formula  space group  functional  remark  ΔEf [eV/atom]
monoclinic Pb3 Si3 Sn2  Pm, #6  r2SCAN+rVV10  doubtful: it includes the strain energy of another functional's geometry  0.33
NaCuSe  P4/nmm  r2SCAN  -  -0.72